V-Pd-In compound V2Pd9In [P4/mmm] | r2SCAN + spin-orbit coupling | MCA constant -0.19 MJ/m³ | magnetic anisotropy ΔE -0.11 meV per magnetic atom
Fe-Rh-Ga compound FeRh5Ga4 [P4/mmm] | r2SCAN + spin-orbit coupling | MCA constant -0.32 MJ/m³ | magnetic anisotropy ΔE -0.27 meV per magnetic atom
V-Mo-Fe compound V6MoFe5 [Immm] | r2SCAN + spin-orbit coupling | MCA constant 0.020 MJ/m³ | magnetic anisotropy ΔE 0.0018 meV per magnetic atom
potassium molybdenum bromide (K3Mo2Br9) [P6_3/m] | r2SCAN + spin-orbit coupling | MCA constant 0.0037 MJ/m³ | magnetic anisotropy ΔE 0.0050 meV per magnetic atom
strontium magnesium manganese nitride (SrMg2MnN4) [Pmn2_1] | r2SCAN + spin-orbit coupling | MCA constant 0.0028 MJ/m³ | magnetic anisotropy ΔE 0.0019 meV per magnetic atom
CaGdCuSe2S [Cmcm] | r2SCAN + spin-orbit coupling | MCA constant 0.018 MJ/m³ | magnetic anisotropy ΔE 0.015 meV per magnetic atom
EuMg3SiN4 [I4_1/a] | r2SCAN + spin-orbit coupling | MCA constant -1.23 MJ/m³ | magnetic anisotropy ΔE -0.86 meV per magnetic atom
Mn4Ni8Ga3Ge [R-3m] | r2SCAN + spin-orbit coupling | MCA constant 0.022 MJ/m³ | magnetic anisotropy ΔE 0.0032 meV per magnetic atom | anisotropy field Ba 0.047 T | hardness parameter κ 0.14 | theoretical limit of the magnetic energy product (BH)_max 41 kJ/m³
Fe-Co-Rh compound Fe4CoRh3 [P4/mmm] | r2SCAN + spin-orbit coupling | MCA constant -0.023 MJ/m³ | magnetic anisotropy ΔE -0.0030 meV per magnetic atom
L10 CoNi [P4/mmm] | r2SCAN + spin-orbit coupling | MCA constant 0.70 MJ/m³ | magnetic anisotropy ΔE 0.046 meV per magnetic atom | anisotropy field Ba 1.2 T | hardness parameter κ 0.66 | theoretical limit of the magnetic energy product (BH)_max 398 kJ/m³; vs measured: Co0.5Ni0.5 (alloy, Fm-3m): magnetic anisotropy constant = -0.0108 MJ/m³ (293 K, K1; composition in %)
2H-chromium diselenide | r2SCAN + spin-orbit coupling | MCA constant -1.51 MJ/m³ | magnetic anisotropy ΔE -0.57 meV per magnetic atom
FeCo3 [Immm] | r2SCAN + spin-orbit coupling | MCA constant 0.16 MJ/m³ | magnetic anisotropy ΔE 0.011 meV per magnetic atom | anisotropy field Ba 0.18 T | theoretical limit of the magnetic energy product (BH)_max 289 kJ/m³
francium rhodium oxide (Fr4RhO4) [C2/m] | r2SCAN + spin-orbit coupling | MCA constant 0.59 MJ/m³ | magnetic anisotropy ΔE 0.84 meV per magnetic atom
sodium osmium fluoride (NaOsF6) [Fm-3m] | r2SCAN + spin-orbit coupling | MCA constant -0.097 MJ/m³ | magnetic anisotropy ΔE -0.087 meV per magnetic atom
calcium iron fluoride (CaFeF5) [P2_1/c] | r2SCAN + spin-orbit coupling | MCA constant 0.0038 MJ/m³ | magnetic anisotropy ΔE 0.0024 meV per magnetic atom
Hf-Ni-Rh-Pt compound HfNiRhPt [Pmmm] | r2SCAN + spin-orbit coupling | MCA constant 0.31 MJ/m³ | magnetic anisotropy ΔE 0.11 meV per magnetic atom
chromium manganese arsenide (CrMnAs) [P-62m] | r2SCAN + spin-orbit coupling | MCA constant 0.017 MJ/m³ | magnetic anisotropy ΔE 0.0026 meV per magnetic atom
Mn-Au-Ga compound MnAuGa [P-6m2] | r2SCAN + spin-orbit coupling | MCA constant -0.70 MJ/m³ | magnetic anisotropy ΔE -0.22 meV per magnetic atom
Mg-Mn-Ni compound Mg3MnNi8 [R3m] | r2SCAN + spin-orbit coupling | MCA constant -0.024 MJ/m³ | magnetic anisotropy ΔE -0.0045 meV per magnetic atom
manganese nickel germanide (MnNi3Ge2) [P6_3/mmc] | r2SCAN + spin-orbit coupling | MCA constant -0.45 MJ/m³ | magnetic anisotropy ΔE -0.21 meV per magnetic atom
Mo-Pt-Al compound MoPt6Al [P4/mmm] | r2SCAN + spin-orbit coupling | MCA constant -0.42 MJ/m³ | magnetic anisotropy ΔE -0.31 meV per magnetic atom
V-Zn compound V4Zn [I4/mmm] | r2SCAN + spin-orbit coupling | MCA constant 0.0015 MJ/m³ | magnetic anisotropy ΔE 0.0003 meV per magnetic atom
Ni5Pt6Zn [Cmmm] | r2SCAN + spin-orbit coupling | MCA constant 1.10 MJ/m³ | magnetic anisotropy ΔE 0.22 meV per magnetic atom | anisotropy field Ba 5.7 T | hardness parameter κ 2.45 | theoretical limit of the magnetic energy product (BH)_max 46 kJ/m³
tantalum nickel germanide (Ta2Ni3Ge) [P6_3/mmc] | r2SCAN + spin-orbit coupling | MCA constant -0.50 MJ/m³ | magnetic anisotropy ΔE -0.050 meV per magnetic atom
Ba3BiRu2O9 [C2/c] | r2SCAN + spin-orbit coupling | MCA constant 0.0073 MJ/m³ | magnetic anisotropy ΔE 0.0052 meV per magnetic atom
Fe-Zn-Al compound FeZnAl2 [P4/mmm] | r2SCAN + spin-orbit coupling | MCA constant 0.077 MJ/m³ | magnetic anisotropy ΔE 0.025 meV per magnetic atom
Mn2NiGa martensite [I-4m2] | r2SCAN + spin-orbit coupling | MCA constant 0.040 MJ/m³ | magnetic anisotropy ΔE 0.0064 meV per magnetic atom
Ti-Fe-Pd compound TiFe2Pd9 [P4/mmm] | r2SCAN + spin-orbit coupling | MCA constant -0.074 MJ/m³ | magnetic anisotropy ΔE -0.041 meV per magnetic atom
chromium arsenide (Cr5As4) [I4/m] | r2SCAN + spin-orbit coupling | MCA constant 0.41 MJ/m³ | magnetic anisotropy ΔE 0.077 meV per magnetic atom
Ni-Pd-Pt-Au compound NiPdPtAu [P4mm] | r2SCAN + spin-orbit coupling | MCA constant -0.53 MJ/m³ | magnetic anisotropy ΔE -0.20 meV per magnetic atom
Co-Pd-Cu compound CoPd4Cu [P4/mmm] | r2SCAN + spin-orbit coupling | MCA constant 0.93 MJ/m³ | magnetic anisotropy ΔE 0.48 meV per magnetic atom | anisotropy field Ba 5.8 T | hardness parameter κ 2.66 | theoretical limit of the magnetic energy product (BH)_max 33 kJ/m³
BiFe2GaO6 [C2/c] | r2SCAN + spin-orbit coupling | MCA constant 1.05 MJ/m³ | magnetic anisotropy ΔE 0.45 meV per magnetic atom